According to HSE06+BSE, Cs4BiPO5 in Cm has a median optical transition energy of 6.613 eV.